Crystal	Symmetry	System	measured	Theory	Result
B2 CoFe	-	at 15 GPa	CoFe (wairauite, Pm-3m) at ambient pressure: a = 2.856 Å, density 8.23 g/cm³ (calculated from X-ray cell)	GGA-PBE	cell parameter a 2.780 Å; volumetric mass density 8.869 g cm⁻³; mean nearest-neighbour (NN) spacing 2.408 Å; shortest Co–X distance (X in the first shell) 2.408 Å; distance from cobalt to the furthest atom in its first coordination sphere 2.408 Å; (V − V0)/V0 -6.321 %
MoCoNiSi6	I4mm	-	-	GGA-PBE	cell parameter a 3.642 Å; lattice parameter c 18.95 Å; volumetric mass density 5.050 g cm⁻³; mean nearest-neighbour (NN) spacing 2.341 Å; shortest Mo–X distance (X in the first shell) 2.587 Å; distance from molybdenum to the furthest atom in its first coordination sphere 2.631 Å
NiAs-type molybdenum mononitride	P6_3/mmc	+0.5% biaxial strain in the (0001) plane	unstrained MoN (hexagonal): density 9.2 g/cm³ (298 K)	GGA-PBEsol	cell parameter a 2.845 Å; lattice parameter c 5.629 Å; volumetric mass density 9.255 g cm⁻³; mean nearest-neighbour (NN) spacing 2.163 Å; shortest N–X distance (X in the first shell) 2.163 Å; distance from nitrogen to the furthest atom in its first coordination sphere 2.163 Å
Nb6CP5	P2/m	-	-	GGA-PBEsol	cell parameter a 6.109 Å; unit-cell parameter b 3.409 Å; lattice parameter c 8.723 Å; volumetric mass density 6.621 g cm⁻³; mean nearest-neighbour (NN) spacing 2.369 Å; ∠(a, c) of the conventional cell 90.90 degrees
AuGaSe2	P3m1	at 1 GPa	-	GGA-PBE	cell parameter a 4.237 Å; volumetric mass density 6.739 g cm⁻³; mean nearest-neighbour (NN) spacing 2.500 Å; shortest Au–X distance (X in the first shell) 2.503 Å; distance from gold to the furthest atom in its first coordination sphere 2.503 Å; (V − V0)/V0 -2.478 %
rock-salt strontia	-	at 5 GPa	SrO (cubic, Fm-3m) at ambient pressure: a = 5.16 Å, density 4.99 g/cm³ (single crystal, 300 K)	r²SCAN	cell parameter a 5.088 Å; volumetric mass density 5.227 g cm⁻³; mean nearest-neighbour (NN) spacing 2.544 Å; shortest O–X distance (X in the first shell) 2.544 Å; distance from oxygen to the furthest atom in its first coordination sphere 2.544 Å; (V − V0)/V0 -4.676 %
In5AlAs6	P-4m2	at 6 GPa	-	r²SCAN	cell parameter a 4.151 Å; lattice parameter c 17.62 Å; volumetric mass density 5.746 g cm⁻³; mean nearest-neighbour (NN) spacing 2.530 Å
TlGaTi2S6	Pmm2	-	-	GGA-PBEsol	cell parameter a 4.785 Å; volumetric mass density 4.111 g cm⁻³
CdZnS2	P3m1	P3m1 order with 50% unlike pairs	-	GGA-PBEsol	cell parameter a 3.937 Å; lattice parameter c 13.06 Å; volumetric mass density 4.582 g cm⁻³; mean nearest-neighbour (NN) spacing 2.373 Å
SnGeSSe3	P3m1	+1% uniaxial strain along [1-100]	-	r2SCAN+D3(BJ)	cell parameter a 3.694 Å; lattice parameter c 12.19 Å; volumetric mass density 5.340 g cm⁻³; mean nearest-neighbour (NN) spacing 2.591 Å; shortest Sn–X distance (X in the first shell) 2.576 Å; distance from tin to the furthest atom in its first coordination sphere 2.677 Å
TiSn2SiO8	P3m1	at 3 GPa	-	GGA-PBEsol	cell parameter a 5.813 Å; lattice parameter c 9.687 Å; volumetric mass density 2.585 g cm⁻³; mean nearest-neighbour (NN) spacing 1.722 Å; shortest Ti–X distance (X in the first shell) 1.760 Å; distance from titanium to the furthest atom in its first coordination sphere 1.788 Å
IrCo2	I4/mcm	-	-	GGA-PBEsol	cell parameter a 5.613 Å; lattice parameter c 4.947 Å; volumetric mass density 13.21 g cm⁻³; mean nearest-neighbour (NN) spacing 2.299 Å